DFT results

DFT-r2SCAN gives orthorhombic Ba2YbCu4O8 [Cmmm] a ratio of bulk to shear moduli (K/G) of 2.36, a compressional wave velocity of 5.15 km/s, a transverse acoustic velocity of 2.68 km/s, an average speed of sound of 3.00 km/s, a θ_Debye of 377 K and a minimal lattice thermal conductivity (k_min) of 1.0 W/m·K.

DFT-r2SCAN predicts that rhombohedral Rb2PbCr2O8 [R-3m] has a ratio of bulk to shear moduli (K/G) of 2.41, a compressional wave velocity of 3.72 km/s, a transverse acoustic velocity of 1.92 km/s, an average speed of sound of 2.15 km/s, a θ_Debye of 254 K and a minimal lattice thermal conductivity (k_min) of 0.66 W/m·K.

DFT-r2SCAN predicts that triclinic Zn4Al3 [P-1] (remark: metallic, and in good metals electrons carry most of the heat) has a ratio of bulk to shear moduli (K/G) of 2.97, a compressional wave velocity of 4.90 km/s, a transverse acoustic velocity of 2.36 km/s, an average speed of sound of 2.66 km/s, a θ_Debye of 319 K and a minimal lattice thermal conductivity (k_min) of 0.87 W/m·K.

DFT-r2SCAN gives trigonal YSc3Ni8 [P3m1] (remark: metallic, and in good metals electrons carry most of the heat) a ratio of bulk to shear moduli (K/G) of 2.61, a compressional wave velocity of 5.64 km/s, a transverse acoustic velocity of 2.84 km/s, an average speed of sound of 3.19 km/s, a θ_Debye of 395 K and a minimal lattice thermal conductivity (k_min) of 1.1 W/m·K.

DFT-r2SCAN gives NaCl-type rhodium monohydride (remark: metallic, and in good metals electrons carry most of the heat) a ratio of bulk to shear moduli (K/G) of 2.67, a compressional wave velocity of 5.84 km/s, a transverse acoustic velocity of 2.92 km/s, an average speed of sound of 3.27 km/s, a θ_Debye of 485 K and a minimal lattice thermal conductivity (k_min) of 1.6 W/m·K.

DFT-r2SCAN predicts that Ru4Al3P [Pmmm] (remark: metallic, and in good metals electrons carry most of the heat) has a ratio of bulk to shear moduli (K/G) of 1.84, a compressional wave velocity of 6.93 km/s, a transverse acoustic velocity of 3.89 km/s, an average speed of sound of 4.33 km/s, a θ_Debye of 549 K and a minimal lattice thermal conductivity (k_min) of 1.5 W/m·K.

DFT-r2SCAN predicts that orthorhombic La2Rh2In [Immm] (remark: metallic, and in good metals electrons carry most of the heat) has a ratio of bulk to shear moduli (K/G) of 5.45, a compressional wave velocity of 3.64 km/s, a transverse acoustic velocity of 1.40 km/s, an average speed of sound of 1.58 km/s, a θ_Debye of 165 K and a minimal lattice thermal conductivity (k_min) of 0.44 W/m·K.

DFT-r2SCAN predicts that tetragonal Hf2Ni9Ge [P4/mmm] (remark: metallic, and in good metals electrons carry most of the heat) has a ratio of bulk to shear moduli (K/G) of 2.08, a compressional wave velocity of 5.50 km/s, a transverse acoustic velocity of 2.98 km/s, an average speed of sound of 3.32 km/s, a θ_Debye of 431 K and a minimal lattice thermal conductivity (k_min) of 1.2 W/m·K.

DFT-r2SCAN predicts that monoclinic Ni4PdCu [C2/m] (remark: metallic, and in good metals electrons carry most of the heat) has a ratio of bulk to shear moduli (K/G) of 2.58, a compressional wave velocity of 5.51 km/s, a transverse acoustic velocity of 2.79 km/s, an average speed of sound of 3.12 km/s, a θ_Debye of 412 K and a minimal lattice thermal conductivity (k_min) of 1.2 W/m·K.

r²SCAN+U+rVV10 predicts that hexagonal CsNiCl3 (cesium nickel chloride) [P6_3/mmc] has a ratio of bulk to shear moduli (K/G) of 1.83, a compressional wave velocity of 3.20 km/s, a transverse acoustic velocity of 1.80 km/s, an average speed of sound of 2.00 km/s, a θ_Debye of 201 K and a minimal lattice thermal conductivity (k_min) of 0.43 W/m·K.

DFT-r2SCAN predicts that Mg5Pt4Au [P4/mmm] (remark: metallic, and in good metals electrons carry most of the heat) has a ratio of bulk to shear moduli (K/G) of 2.20, a compressional wave velocity of 4.19 km/s, a transverse acoustic velocity of 2.23 km/s, an average speed of sound of 2.49 km/s, a θ_Debye of 295 K and a minimal lattice thermal conductivity (k_min) of 0.76 W/m·K.

DFT-r2SCAN predicts that triclinic SrWON2 [P1] has a ratio of bulk to shear moduli (K/G) of 1.74, a compressional wave velocity of 5.73 km/s, a transverse acoustic velocity of 3.27 km/s, an average speed of sound of 3.64 km/s, a θ_Debye of 462 K and a minimal lattice thermal conductivity (k_min) of 1.2 W/m·K.